PET-OMat-S (machine-learned potential) predicts that Be3Cd3S5Se [Cm] has a bulk modulus B of 64 GPa.
When SnMnO3 (perovskite, Pnma) is measured, the bulk modulus is 196 GPa (high-pressure phase, extrapolated to zero pressure, diamond-anvil powder XRD). rigid-ion Morse (force field) gives LiNbO3-type SnMnO3 a bulk modulus B of 166 GPa.
In experiments on TiN (Fm-3m), the bulk modulus is 292 GPa. r²SCAN gives osbornite (TiN) a bulk modulus B of 296 GPa.
GFN1-xTB (tight binding) predicts that Al7P2As5 [R3m] has a bulk modulus B of 68 GPa.
PET-OMat-S (machine-learned potential) predicts that Ni3Fe3Mn2 [Pmm2] has a bulk modulus B of 102 GPa.
As measured, Na3As (P63/mmc) has a bulk modulus of 24.5 GPa (α). PBEsol predicts that Na3As [P63/mmc] has a bulk modulus B of 24 GPa.
GFN1-xTB (tight binding) predicts that SnGeSi4 [Imm2] has a bulk modulus B of 78 GPa.
PBE gives ZrWGe [P3m1] a bulk modulus B of 143 GPa.
PBEsol gives MgCaSi [P4/nmm] a bulk modulus B of 51 GPa.
PET-OMat-S (machine-learned potential) gives ordered AlAs0.5Sb0.5 [P3m1] a bulk modulus B of 57 GPa.
EAM (force field) predicts that ordered Mo0.5W0.5Co2 [F-43m] has a bulk modulus B of 196 GPa.
Experimentally, Cu2O (Pn-3m) has a bulk modulus of 105.7 GPa (Cu2O type, 293 K, adiabatic, Hill average from single-crystal elastic constants, ultrasonic pulse). PBEsol predicts that Cu2O [Pn-3m] has a bulk modulus B of 131 GPa.